AgCd2GaS2Se2 (Pm), Al substituting for Ga, 1 in 4 | HSE06 hybrid DFT | substitution energy -0.85 eV
Cd1 Mg1 Te4 Zn2 (Amm2), copper substitutional on zinc (Cu<sub>Zn</sub>), 1-in-8 replacement | HSE06 hybrid DFT (remark: doubtful: it includes the strain energy of another functional's geometry) | substitution energy 1.62 eV